Computed values

Crystal	Symmetry	Case	Theory	Remark	ΔEf [eV/atom]
GaInSbAs	P3m1, trigonal	-	DFT-PBE	-	-0.19
YSc3Ga2N6	P3m1	-	DFT-r2SCAN	-	-1.41
RuCoNi2Al4 intermetallic	Pmmm, orthorhombic	-	DFT-PBEsol	-	-0.65
CoPdNi2 intermetallic	C2/m, monoclinic	-	DFT-PBEsol	-	0.06
Au2Rh2CSe	P4mm, tetragonal	-	vdW-DF-cx	doubtful: it includes the strain energy of another functional's geometry	0.73
ruthenium tantalum oxide (RuTaO4)	P21/c, monoclinic	-	LAK	doubtful: it includes the strain energy of another functional's geometry	-2.17
PtPdTi2GeSi	Pmm2, orthorhombic	-	DFT-PBE	-	-0.77
vanadium molybdenum phosphide (VMoP2)	P3m1, trigonal	-	DFT-r2SCAN	doubtful	-0.77
Zn4Hg4S5Se3	Cm, monoclinic	-	WC	-	-0.56
titanium aluminum nitride (TiAlN2)	P-4m2, tetragonal	-	SevenNet-l3i5 (machine-learned potential)	-	-1.31
niobium titanium vanadium silicide (NbTiV2Si4)	Pmmm, orthorhombic	-	DFT-PBEsol	-	-0.44
AuCu3-type In3Sc	Pm-3m, cubic	-	SevenNet-0 (machine-learned potential)	-	-0.33
WSSe	-	sheet	PET-OMat-S (machine-learned potential)	-	-0.55
Ca3Ba2As2O2	I4/mmm, tetragonal	-	DFT-r2SCAN	doubtful: it includes the strain energy of another functional's geometry	-2.02
GaBBi2	P3m1, trigonal	-	PET-MAD-S 1.6 (machine-learned potential)	-	0.51
magnesium manganese telluride (MgMnTe2)	P-4m2, tetragonal	-	DFT-PBE	-	-0.51
AlIn6P5As2	R3m, rhombohedral	-	revPBE	-	-0.28
rocksalt tin carbide	-	-	DFT-PBEsol	-	1.20
tungsten hafnium silicide (W2HfSi6)	C2/m, monoclinic	-	DFT (LDA)	doubtful: it includes the strain energy of another functional's geometry	-0.42
iron tin germanide (Fe3SnGe)	R3m, rhombohedral	-	optB86b-vdW	doubtful: it includes the strain energy of another functional's geometry	-0.06
tantalum silicide (Ta3Si5)	P4/mmm, tetragonal	-	DFT-PBEsol	-	0.00
HfSnO4	P-4m2	-	r2SCAN+rVV10	doubtful: it includes the strain energy of another functional's geometry	-2.90
LiAgIn2 intermetallic	F-43m, cubic	-	PET-MAD-S 1.6 (machine-learned potential)	-	-0.16
strontium zirconium hafnium oxide (Sr2ZrHfO6)	Pmm2, orthorhombic	-	SevenNet-l3i5 (machine-learned potential)	-	-3.28
RhPtAl2	P4/mmm	-	DFT-PBEsol	-	-1.01
Ga4AsPSb2	Pm, monoclinic	-	PBE+D3	doubtful: the cell isn't fully relaxed	-0.26
BAlP2	R3m, rhombohedral	-	DFT-r2SCAN	doubtful: it includes the strain energy of another functional's geometry	-0.30
Bi8Se3P	P3m1, trigonal	-	PET-MAD-S 1.6 (machine-learned potential)	doubtful: it includes the strain energy of another functional's geometry	-0.08
HfTa3N4	R-3m	-	revTPSS	doubtful: it includes the strain energy of another functional's geometry	-1.16
TaLi2SbO6	R3, rhombohedral	-	RPBE	doubtful: it includes the strain energy of another functional's geometry	-1.98
Sc2GaAlO6	R3	-	DFT-r2SCAN	-	-3.20
indium gallium phosphide (In2GaP3)	Imm2, orthorhombic	-	DFT-PBE	-	-0.33